Ni2GeS4 [Fd-3m]
functional: r2SCAN+rVV10
mean density of states in a window of roughly ±0.4 eV centred on E_F: 0.688 states/eV per atom